First-principles data

Al₂CaGa (space group Pnma) / DFT-r2SCAN / shortest Ga–Al distance: 2.50 Å / shortest Ca–Ga distance: 3.14 Å
Sr3Zn4Al4 (space group I-43m) / DFT-r2SCAN / shortest Zn–Al distance: 2.50 Å / shortest Sr–Zn distance: 3.27 Å
Au₄Ga₃Sr₂Y (space group P4̄m2) / DFT-r2SCAN / shortest Au–Ga distance: 2.54 Å / shortest Y–Au distance: 2.87 Å / shortest Sr–Au distance: 3.40 Å
CSnV₂ (space group R3̄m) / DFT-r2SCAN / shortest V–C distance: 2.05 Å / shortest V–Sn distance: 2.93 Å
Am₂BrO₂ (space group C2/m) / DFT-r2SCAN / shortest Am–O distance: 2.27 Å / shortest Am–Br distance: 3.30 Å
AlGeLaPt (space group Cmcm) / DFT-r2SCAN / shortest Pt–Ge distance: 2.47 Å / shortest Pt–Al distance: 2.53 Å / shortest La–Ge distance: 3.27 Å
Ca2AgSbSe4 (space group P2/m) / r²SCAN+rVV10 / shortest Sb–Se distance: 2.87 Å / shortest Ag–Se distance: 2.91 Å / shortest Ca–Se distance: 2.92 Å
ClCsHRb (space group R3m) / r²SCAN+rVV10 / shortest Rb–H distance: 3.07 Å / shortest Cs–H distance: 3.18 Å / shortest Rb–Cl distance: 3.25 Å
GaTi₂V (space group P4₂/mmc) / DFT-r2SCAN / nearest-neighbour Ti–Ti distance: 2.47 Å / nearest-neighbour V–V distance: 2.51 Å / shortest V–Ga distance: 2.79 Å
AgCTh₃ (space group Cmcm) / DFT-r2SCAN / shortest Th–C distance: 2.56 Å / shortest Th–Ag distance: 3.20 Å
Ag₂BaSb₂Sr (space group P3̄m1) / r²SCAN+rVV10 / shortest Ag–Sb distance: 2.78 Å / shortest Sr–Ag distance: 3.44 Å / shortest Ba–Sb distance: 3.60 Å
C₁₇H₁₁Cl₂CuN₃ (space group P1̄) / r²SCAN+rVV10 / shortest C–H distance: 1.08 Å / shortest C–N distance: 1.32 Å / nearest-neighbour C–C distance: 1.37 Å / shortest Cu–N distance: 1.94 Å / shortest Cu–Cl distance: 2.26 Å